Calculated properties

formula  case  theory  remark  result
reaction HCOOH* → HCO* + OH* on Ru(0001) precovered with 1.3 hfac per nm²  1.59 nm² cell, hfac: hexafluoroacetylacetonate  harmonic transition-state theory on rev-vdW-DF2  this method missed its lab check on clean surfaces' barriers; any barrier to entering the layer is left out  log10 γ (reaction probability per gas-phase collision with the surface, no blocking by the layer, 300 °C) 0.0
N$_{2}$H$_{4}$* → NH$_{2}$NH* + H* on Ir(211) at an hfac precoverage of 1.6 nm⁻²  1.82 nm² cell, hfac: hexafluoroacetylacetonate  harmonic transition-state theory on rev-vdW-DF2  this method missed its lab check on clean surfaces' barriers; any barrier to entering the layer is left out  log10 γ (reaction probability per gas-phase collision with the surface, no blocking by the layer, 300 °C) 0.0
the reaction Si3H8* → SiH3SiHSiH3* + H* on Ru/Si-terminated CsCl-type RuSi(110) precovered with 7.2 Cl per nm²  0.97 nm² cell  harmonic transition-state theory on optB88-vdW//rev-vdW-DF2  the same calculation in rev-vdW-DF2 missed its lab check on clean surfaces' barriers; the barrier may be too high, as the path starts above the reactants' lowest state; the surface itself rearranges; any barrier to entering the layer is left out  log10 γ (reaction probability per gas-phase collision with the surface, no blocking by the layer, 300 °C) 0.0
the reaction SiH2Cl2* → SiHCl2* + H* on Si-terminated NbSi2(10-12) precovered with 7.8 CH3O per nm²  1.53 nm² cell  harmonic transition-state theory on rev-vdW-DF2  this method missed its lab check on clean surfaces' barriers; the saddle has no imaginary mode on a rigid slab; the surface itself rearranges; the layer rearranges into a higher form than its reference, and a lower one may exist  log10 γ (reaction probability per gas-phase collision with the surface, no blocking by the layer, 300 °C) -14.9
elementary step Mo(C$_{6}$H$_{6}$)$_{2}$* → Mo(C$_{6}$H$_{6}$)* + C$_{6}$H$_{6}$* on Mo(321) at an O precoverage of 10.8 nm⁻²  supercell area of 1.67 nm²  harmonic transition-state theory on r2SCAN+rVV10//rev-vdW-DF2  the same calculation in rev-vdW-DF2 missed its lab check on clean surfaces' barriers; the barrier may be far too high, as the top wasn't joined to the reactant; no saddle, as the path falls straight to the products; may be too fast, as any rise to the separated fragments isn't counted  log10 γ (reaction probability per gas-phase collision with the surface, no blocking by the layer, 300 °C) -10.3
the reaction Ru(acac)2(CO)2* → Ru(CH3C(O)CC(CH3)O)(acac)(CO)2* + H* on Al-terminated RuAl(100) precovered with 11.2 H per nm²  1.61 nm² cell, acac: acetylacetonate  harmonic transition-state theory on rev-vdW-DF2  this method missed its lab check on clean surfaces' barriers; the barrier may be far too high, as the path may not begin at the reactant's lowest pose; any barrier to entering the layer is left out; may be too fast, as any rise to the separated fragments isn't counted  log10 γ (reaction probability per gas-phase collision with the surface, no blocking by the layer, 300 °C) 0.0
the reaction MoBr4* → MoBr3* + Br* on Si-terminated tetragonal MoSi2(112) precovered with 8.1 Cl per nm²  1.24 nm² cell  harmonic transition-state theory on optB88-vdW//rev-vdW-DF2  the same calculation in rev-vdW-DF2 missed its lab check on clean surfaces' barriers; the layer has a lower arrangement that the search missed; the saddle has no imaginary mode on a rigid slab; the surface itself rearranges; the layer rearranges into a higher form than its reference, and a lower one may exist; may include a further rebuilding of the surface; may be too fast, as any rise to the separated fragments isn't counted  log10 γ (reaction probability per gas-phase collision with the surface, no blocking by the layer, 300 °C) -15.6
reaction RhCp(CO)2* → RhCp(CO)* + CO* on Rh(211) precovered with 7.9 O per nm²  supercell area of 1.78 nm²  harmonic transition-state theory on rev-vdW-DF2  this method missed its lab check on clean surfaces' barriers; the barrier may be too high, as the path starts above the reactants' lowest state; the layer rearranges into a higher form than its reference, and a lower one may exist; may be too fast, as any rise to the separated fragments isn't counted  log10 γ (reaction probability per gas-phase collision with the surface, no blocking by the layer, 300 °C) 0.0
surface step IrCl(CO)$_{3}$(ads) → IrCl(CO)$_{2}$(ads) + CO(ads) on Al/Ir-terminated IrAl(110) with a preadsorbed C$_{2}$H$_{5}$ coverage of 3.9 nm⁻²  supercell area of 1.02 nm²  harmonic transition-state theory on RPBE//rev-vdW-DF2  any barrier to entering the layer is left out; may be too fast, as any rise to the separated fragments isn't counted  log10 γ (reaction probability per gas-phase collision with the surface, no blocking by the layer, 300 °C) -8.1
reaction Sc(MeCp)3* → Sc(cyclo[C(CH2)CHCHCHCH])(MeCp)2* + H* on Al/Sc-terminated Al3Sc(111) precovered with 6.9 H per nm²  supercell area of 2.03 nm²  harmonic transition-state theory on RPBE//rev-vdW-DF2  the barrier may be too high, as the path starts above the reactants' lowest state; the search may have missed a lower arrangement of the layer; any barrier to entering the layer is left out; may be too fast, as any rise to the separated fragments isn't counted  log10 γ (reaction probability per gas-phase collision with the surface, no blocking by the layer, 300 °C) -20.4
reaction Ni(CH$_{2}$CHCH$_{2}$)$_{2}$* → Ni(CH$_{2}$CHCH$_{2}$)* + CH$_{2}$CHCH$_{2}$* on Ni/Si-terminated NiSi(111) precovered with 5.2 I per nm²  supercell area of 1.16 nm²  harmonic transition-state theory on rev-vdW-DF2  this method missed its lab check on clean surfaces' barriers; the saddle has no imaginary mode on a rigid slab; the surface itself rearranges; may be too fast, as any rise to the separated fragments isn't counted  log10 γ (reaction probability per gas-phase collision with the surface, no blocking by the layer, 300 °C) -1.4
reaction NiCp(NO)* → Ni(Cp)* + NO* on Ni-terminated δ-Ni2Si(100) (axes b < a < c) precovered with 5.7 CH3 per nm²  supercell area of 1.05 nm²  harmonic transition-state theory on RPBE//rev-vdW-DF2  the layer rearranges into a higher form than its reference, and a lower one may exist; DFT didn't follow the whole path; may be too fast, as any rise to the separated fragments isn't counted  log10 γ (reaction probability per gas-phase collision with the surface, no blocking by the layer, 300 °C) -13.1
elementary step WCl$_{6}$* → WCl$_{5}$* + Cl* on the Si termination of tetragonal WSi$_{2}$(112) at 7.2 nm⁻² H precoverage  supercell area of 1.24 nm²  harmonic transition-state theory on optB88-vdW//rev-vdW-DF2  the same calculation in rev-vdW-DF2 missed its lab check on clean surfaces' barriers; the layer rearranges into a higher form than its reference, and a lower one may exist; any barrier to entering the layer is left out; no saddle, and the path may rise further; may be too fast, as any rise to the separated fragments isn't counted  log10 γ (reaction probability per gas-phase collision with the surface, no blocking by the layer, 300 °C) 0.0
reaction SiCl4* → SiCl3* + Cl* on Si-terminated PtSi(011) (axes b < a < c) precovered with 3.8 CH3 per nm²  supercell area of 1.58 nm²  harmonic transition-state theory on RPBE//rev-vdW-DF2  the saddle is mainly another motion than the bond's breaking; may be too fast, as any rise to the separated fragments isn't counted  log10 γ (reaction probability per gas-phase collision with the surface, no blocking by the layer, 300 °C) -13.5
reaction Ti(CH$_{3}$)Cl$_{3}$* → TiCl$_{3}$* + CH$_{3}$* on Al-terminated Al$_{3}$Ti(110) precovered with 5.7 C$_{2}$H$_{5}$ per nm²  supercell area of 1.4 nm²  harmonic transition-state theory on r2SCAN+rVV10//rev-vdW-DF2  the same calculation in rev-vdW-DF2 missed its lab check on clean surfaces' barriers; the program warned about an electronic state; the layer rearranges into a higher form than its reference, and a lower one may exist; a lower path may have been missed; only an estimate, as no saddle converged; may be too fast, as any rise to the separated fragments isn't counted  log10 γ (reaction probability per gas-phase collision with the surface, no blocking by the layer, 300 °C) -16.3
NiCl$_{2}$* dissociation to NiCl* + Cl* over Si-precovered, Si-terminated NiSi$_{2}$(111) (15.6 adatoms/nm²)  supercell area of 1.15 nm²  harmonic transition-state theory on RPBE//rev-vdW-DF2  -  log10 of the reaction probability per incident gas molecule at 300 °C 0.0
elementary step SiH$_{2}$I$_{2}$* → SiH$_{2}$I* + I* on CoSi$_{2}$(111) (Si termination) with CH$_{2}$CHCH$_{2}$ pre-adsorbed at 6.3 per nm²  supercell area of 1.12 nm²  harmonic transition-state theory on RPBE//rev-vdW-DF2  the surface itself rearranges; the search may have missed a lower arrangement of the layer; a lower path may have been missed; no saddle, and the path may rise further  log10 γ (reaction probability per gas-phase collision with the surface, no blocking by the layer, 300 °C) -30.6
reaction Si2Cl6* → 2 SiCl3* on Si-terminated IrSi(011) (axes b < a < c) precovered with 2.5 CH2CHCH2 per nm²  supercell area of 1.57 nm²  harmonic transition-state theory on RPBE//rev-vdW-DF2  the barrier may be too high, as the path starts above the reactants' lowest state; the barrier may be too low, as DFT didn't follow the whole path; may be too fast, as any rise to the separated fragments isn't counted  log10 γ (reaction probability per gas-phase collision with the surface, no blocking by the layer, 300 °C) -34.6
the reaction RhCl(CO)2* → RhCl(CO)* + CO* on Al/Rh-terminated RhAl(110) precovered with 15.8 Al per nm²  1.01 nm² cell  harmonic transition-state theory on rev-vdW-DF2  this method missed its lab check on clean surfaces' barriers; the barrier may be far too high, as the path may not begin at the reactant's lowest pose; the saddle has no imaginary mode on a rigid slab; the surface itself rearranges; may be too fast, as any rise to the separated fragments isn't counted  log10 of the reaction probability per incident gas molecule at 300 °C 0.0
Si$_{3}$H$_{8}$* → SiH$_{3}$SiH$_{2}$SiH$_{2}$* + H* on F-precovered, Si-terminated Mo$_{3}$Si(110) (14.8 F/nm²)  supercell area of 1.35 nm²  harmonic transition-state theory on RPBE//rev-vdW-DF2  the layer has a lower arrangement that the search missed; the surface itself rearranges; counts from the reactant's rearranged layer; the top may be too high, as its layer is in a higher form than the reactant's; may include a further rebuilding of the surface; any barrier to entering the layer is left out  log10 γ (reaction probability per gas-phase collision with the surface, no blocking by the layer, 300 °C) -19.6